Simulation summary

- hexagonal GeO2, H–N complex (H_i–N_O), charge +1, spin 1/2, about C1 symmetry, nucleus: Ge with 3 O at 1.71 to 1.73 Å and 1 N at 1.91 Å, 1.91 Å from the atom with the most spin, mean of 2 alike: HSE06 germanium-73 quadrupole coupling constant (QCC) -43.8 MHz, η_Q 0.23, spin-up minus spin-down electron count in the atom's Voronoi cell -0.007 electrons, local s-channel spin population (PAW-sphere projection) -0.004 electrons, site-projected net spin of p character (PAW sphere) -0.012 electrons, d-orbital spin population in the atom's PAW sphere 0.003 electrons
- beta-Si3N4 (space group P6_3/m), Ge–C complex (Ge_Si–C_Si), charge +1, spin 1/2, about C1 symmetry, nucleus: Ge with 4 N at 1.80 to 1.90 Å, part of the defect, 3.34 Å from the atom with the most spin: PBEsol on HSE06 geometries germanium-73 quadrupole coupling constant (QCC) -24.3 MHz, spin-up minus spin-down electron count in the atom's Voronoi cell 0.000 electrons
- baddeleyite (ZrO2), O–Ge complex (O_i–Ge_Zr), charge +1, spin 1/2, about C1 symmetry, nucleus: Ge with 6 O at 1.84 to 1.97 Å, part of the defect, 2.69 Å from the atom with the most spin: DD-PBE0 on HSE06 geometries germanium-73 quadrupole coupling constant (QCC) -14.4 MHz, spin-up minus spin-down electron count in the atom's Voronoi cell -0.004 electrons
- cubic Y2O3 (space group Ia-3), Ge on Y's site next to N on O's site, charge -1, spin 1/2, on the Y site with 6 O at a mean 2.28 Å, about C1 symmetry, nucleus: Ge with 1 N at 1.82 Å and 2 O at 1.91 to 1.95 Å, part of the defect and with the most spin: r2SCAN on HSE06 geometries (remark: this charge is never the stable one) germanium-73 quadrupole coupling constant (QCC) 62.2 MHz, spin-up minus spin-down electron count in the atom's Voronoi cell 0.457 electrons
- 4H-SiC, Ge–B complex (Ge_Si–B_Si), 4H polytype, charge 0, spin 1/2, on the hexagonal site of Si and the hexagonal site of Si, about C1 symmetry, nucleus: Ge with 4 C at 1.96 to 1.98 Å, part of the defect, 3.66 Å from the atom with the most spin: HSE06 germanium-73 quadrupole coupling constant (QCC) -4.85 MHz, η_Q 0.22, spin-up minus spin-down electron count in the atom's Voronoi cell 0.000 electrons
- wurtzite AlN (space group P63mc), Ge on Al's site next to Ge on Al's site, charge +1, spin 1/2, about Cs symmetry, nucleus: Ge with 4 N at 1.94 to 2.20 Å, part of the defect and with the most spin: r2SCAN on HSE06 geometries (remark: this charge is never the stable one) germanium-73 quadrupole coupling constant (QCC) 12.1 MHz, spin-up minus spin-down electron count in the atom's Voronoi cell 0.296 electrons
- α-quartz SiO2, Ge–Ga complex (Ge_Si–Ga_Si), charge 0, spin 1/2, about C1 symmetry, nucleus: Ge with 4 O at 1.71 to 1.81 Å, part of the defect, 1.81 Å from the atom with the most spin: r2SCAN on HSE06 geometries (remark: HSE06, which gave the structure, may spread the hole too far) germanium-73 quadrupole coupling constant (QCC) -30.2 MHz, spin-up minus spin-down electron count in the atom's Voronoi cell -0.011 electrons